Simulation summary

1. Sr$_2$Ir$_4$ZnGa$_3$ [P$\bar{4}$m2]: DFT (r2SCAN) energy of formation -0.56 eV per atom